First-principles data

r2SCAN+rVV10 run on substrate-free ultrathin film of anatase-type TiO2 (parent space group I41/amd, (101) orientation, 6 cation layers), dopants in the second cation layer: 1 Ba for Ti and 1 O vacancy in a bare 2×1 cell of 39 Å² (remark: this method missed its lab check) finished: E_seg for Ba from the film centre, negative if favourable = -0.474 eV per Ba
r2SCAN on r2SCAN+rVV10 geometries run on vacuum-separated Hf0.5Zr0.5O2 (101) slab containing 6 cation planes and constructed from the tetragonal structure (space group P42/nmc), indices on the 3.6×3.6×5.2 Å cell, Hf/Zr in alternate planes, no passivation, 1 Ba_Hf and 1 V_O per 45 Å² supercell, dopants directly beneath the surface cation layer (remark: the same calculation in r2SCAN+rVV10 missed its lab check; the doped film is only metastable; includes the doped film's leaving its phase with the dopants in the middle) finished: E_seg for Ba from the film centre, negative if favourable = -0.109 eV per Ba